{"compound": "180° domain wall of (010) orientation in HfO2 in its polar orthorhombic Pca2_1 structure", "system": "with the tetragonal pattern reversed and the polar layers shifted by half a cell, strained across the polar axis by 0% along a and -1.5% along b", "method": "PBEsol", "remark": "not checked against measurements", "polarization change across the domain wall, O staying in its cation tetrahedron [μC/cm²]": 113.5}
{"compound": "180° polarization domain wall on (31-40) in wurtzite-structure CuI", "system": "IDB*-type boundary kinked every 3½ cells, advancing by displacement of its kinks", "method": "r²SCAN+rVV10", "remark": "not checked against measurements", "domain-to-domain polarization change, ΔP [μC/cm²]": 53.3}